DFT results

ordered Ge0.5Si0.5O2 in No. 8 (Cm configuration, 50% heteroatomic pairs) was studied in HSE (remark: doubtful: it includes the strain energy of another functional's geometry), where its total energy minus that of the Cm configuration in which 75% of pairs are unlike equals -0.646 meV atom⁻¹. TaNbCN in No. 31 was studied in PW91 (remark: doubtful: it includes the strain energy of another functional's geometry), where its total energy minus that of the Cm configuration in which 75% of pairs are unlike equals -0.536 meV atom⁻¹.